First-principles data

Q: What does binary-encounter-Bethe (BEB) theory on G0W0 levels//ωB97X-D3(BJ) give for gaseous SnH2(OH2) (name: aquadihydridotin) (remark: not checked against measurements)?
A: The position of the maximum in the electron ionisation cross-section is 56 eV.

Q: What does binary-encounter-Bethe (BEB) theory on G0W0 levels//ωB97X-D3(BJ) give for gaseous Bi(vinyl)3 (name: trivinylbismuth) (remark: not checked against measurements)?
A: The position of the maximum in the electron ionisation cross-section is 65 eV.